Calculations on Hf2Zn2Sn (Cmmm) with r2SCAN meta-GGA yield a resistivity at 300 K of 33 μΩ cm. With DFT (PBEsol), we obtain for the Ba-Mg-Cu compound BaMgCu2 (R3m) a resistivity at 300 K of 24 μΩ cm.